First-principles data

[band alignment (HSE06, as a correction to r²SCAN+rVV10)] perovskite CaZrS3 [Pnma], (010) surface (remark: from the mean of two faces 1.5 eV apart; about 0.9 eV more on a face of like energy): lower of the electron and hole barriers from rutile TiO₂ at the HSE06 level = -2.32 eV, hole barrier Φ_h from rutile TiO₂ at the HSE06 level = -2.32 eV